Within DFT (r2SCAN), the (10-10) surface plane of Bi1 Rh3 Sn2 [#191] is found to have a surface energy per unit area of 1.23 J/m².
The (201) surface of MgSb2O6 [P42/mnm] was studied in DFT (r2SCAN), where its surface energy per unit area equals 1.57 J/m².
The (113) surface of MnFe8Rh3 [Pmmm] was studied in DFT (r2SCAN), where its surface energy per unit area equals 2.31 J/m².
Within r2SCAN+rVV10, the (112) surface plane of Be3 Se4 Zn1 [#115] is found to have a surface energy per unit area of 0.82 J/m².
The (100) surface plane of Nb4 Sc1 Te4 [#87] was studied in r2SCAN+rVV10, where its surface energy per unit area equals 0.82 J/m².
Within DFT (r2SCAN), the (0001) surface plane of Al2 B8 Mg3 O1 [#166] is found to have a surface energy per unit area of 1.94 J/m².
Within DFT (r2SCAN), the (103) surface plane of N1 Sn2 Th1 [#129] is found to have a surface energy per unit area of 0.67 J/m².
Within DFT (r2SCAN), the (111) surface of BaPbLa2Ga2O8 [P21] is found to have a surface energy per unit area of 0.98 J/m².
Within r2SCAN+rVV10, the (20-1) surface plane of Fe2 S1 Se3 [#4] (treated as non-magnetic) is found to have a surface energy per unit area of 1.42 J/m².
Within DFT (r2SCAN), the (001) surface plane of Ge1 Mn1 O4 [#14] is found to have a surface energy per unit area of 1.32 J/m².
Within DFT (r2SCAN), the (103) surface plane of Cd1 Li6 Mg2 Si3 Te12 [#82] is found to have a surface energy per unit area of 0.34 J/m².
Within DFT (r2SCAN), the (10-11) surface plane of Ge5 Nb19 [#147] is found to have a surface energy per unit area of 2.30 J/m².